intermetallic TiCo2Al (Fm-3m, #225), on the lattice of TiAg2Al by GGA-PBEsol => lowest Γ-point phonon frequency excluding acoustic modes (imaginary reported as negative) 107.0 cm⁻¹